Simulation summary

DD-RSH-CAM gives a Rh_In center in bixbyite indium sesquioxide (on the 8a site with 6 O neighbours at a mean 2.18 Å) (remark: less sure for a partly filled d or f shell; the host's gap may be too wide) a transition level above valence band (+1/0) of 1.99 eV and a transition level below conduction band (+1/0) of 1.69 eV.

HSE06 hybrid DFT gives a Si_i center in ferroelectric orthorhombic hafnium dioxide (remark: a lower state may be missing; the host's gap may be too narrow; this method missed its lab check) a transition level above valence band (+4/+2) of 3.87 eV, a transition level below conduction band (+4/+2) of 2.21 eV, a transition level above valence band (+2/0) of 4.51 eV, a transition level below conduction band (+2/0) of 1.57 eV, a transition level above valence band (0/-2) of 5.00 eV and a transition level below conduction band (0/-2) of 1.07 eV.